Cs2LiLuCl6 (space group Fm-3m), at 1.5 GPa; DFT (PBEsol); mean atomic volume 25.8 Å3/atom